## monoclinic TiPtF$_7$ (C2, no. 5)
r²SCAN+rVV10 results
computed min. direct gap: 1.82 eV

## triclinic HgSiI$_2$F$_6$ (P-1, no. 2)
HSE06 hybrid DFT results
computed min. direct gap: 3.12 eV
computed band gap in the presence of spin-orbit coupling: 2.84 eV